{"formula": "a-SiO2 with a surface Si-CH3 concentration of 4.1 × 10¹⁴ cm⁻²", "case": "etch step (*O)3Si(CH3) + HF(g) + HF(g) → (*O)2SiF(CH3) + *OH + HF(g) (HF breaking the Si-O back bond, with a second HF as the proton's relay), Si center with bond distances of 1.61, 1.64 and 1.66 Å to O and 1.84 Å to C before reaction, 1.66 Å bond cleaved, 1.45 nm² simulation cell", "xc": "r2SCAN+rVV10", "remark": "one patch of a glass that a learned potential made; one site of one small amorphous model; charges from the smooth valence density", "Bader charge on the reacting O in the TS [e]": -1.56, "Bader charge on the reacting Si in the TS [e]": 3.11}